r²SCAN with HSE06 band edges predicts that Ta on Ga's site in zinc-blende GaAs [F-43m] (remark: spin-orbit coupling matters here, and is left out; less sure for a partly filled d or f shell; a charge may not be stable) has a double donor level (2+/+) above E_v of 0.18 eV and a double donor level (2+/+) below E_c of 1.18 eV. HSE predicts that molybdenum atom replacing sulfur in a free-standing 2H-MoS2 monolayer (remark: such values missed their lab check) has a donor level (+/0) above E_v of 0.55 eV, a donor level (+/0) below E_c of 1.67 eV, a (+1/0) charge transition level relative to the vacuum level of -5.82 eV, an acceptor level (0/-) above E_v of 1.62 eV, an acceptor level (0/-) below E_c of 0.61 eV and a (0/-1) charge transition level relative to the vacuum level of -4.76 eV. HSE gives Ag incorporated on the Si sublattice (AgSi) in quartz (SiO2) [P3_221, trigonal] (remark: less sure for a partly filled d or f shell; the host's gap may be too narrow) a triple acceptor level (2-/3-) above E_v of 6.57 eV and a triple acceptor level (2-/3-) below E_c of 1.26 eV. G₀W₀@r²SCAN + r²SCAN relaxation energies predicts that F incorporated on the As sublattice (FAs) in cubic BAs (remark: not converged with the cell's size; not checked against measurements) has a donor level (+/0) above E_v of 0.59 eV and an acceptor level (0/-) above E_v of 1.44 eV.